| Formula | Case | Functional | Remark | Binding energy of the Ru 3d5/2 photoemission line (zero at the Fermi level, calibrated using one measured line) [eV] | ΔE_B(Ru 3d5/2) relative to the substrate line [eV] |
|---|---|---|---|---|---|
| pristine Ru(0001) | surface Ru atom (bonded to H and 9 Ru, and to C of the adsorbate; 0.1 Å above the adsorbate-free surface's top heavy atom) beside the adsorbed product of the step RuCp2 → C10H9Ru* + H* (RuCp2 dissociates at a C-H bond of a ring), adsorbed at a surface density of 0.99 × 10¹⁴ per cm² | PBEsol ΔSCF on r²SCAN+rVV10 geometries | its lab check passed, but had no case like this; the product may have lower forms | 279.84 | -0.15 |